With r2SCAN, we obtain for Cu (fcc) sigma-3 (112)[1-10] symmetric tilt grain boundary containing B (interstitial site of lowest energy, 1 impurity atom per 0.63 nm²) (remark: this method missed its lab check) an energy change on moving the solute from an interstitial site in bulk Cu to the segregation site of -1.09 eV.